Compound; Symmetry; Method; Mixing enthalpy with respect to Fmm2 Cu2ZnSiS2Te2 and Fmm2 Ag2ZnSiS2Te2 [meV per atom]
CuAgZnSiS2Te2; C2; r2SCAN; 4.741